compound	space group	theory	remark	result
Zr₂SnS₅Te	No. 1	PET-MAD-S 1.6+D3(BJ) (machine-learned potential)	-	bulk modulus K 31 GPa
cobalt silicide Co₃Si	No. 221	TPSS	-	electronic DOS in a window of about ±0.2 eV centered on the Fermi energy 1.368 states/eV per atom; mean Fermi speed 1.686 10⁵ m/s; spin polarization near the Fermi level -70.10 %; maximum atom-resolved spin moment 1.062 μB
lanthanum manganese silicide LaMn₂Si₂	No. 139	mBEEF	-	computed band gap E_g 0.00 eV
Ni-In compound NiIn₂	No. 140	DFT (r2SCAN)	-	volume per atom 18.6 Å^3/atom
P2S3	Pnma	rVV10	-	lowest zone-center optical phonon frequency (negative if imaginary) -109.0 cm⁻¹
Zr-V-Mo compound Zr₂VMo	No. 225	DFT-PBEsol	not the ground state	net magnetization 0.68 Bohr magnetons per atom
magnesium zinc oxide MgZn₂O₃	No. 156	DFT-PBEsol	-	electron band mass 0.20 m_e
NaIrF6	R-3	BLYP+SOC	-	computed band gap E_g 0.33 eV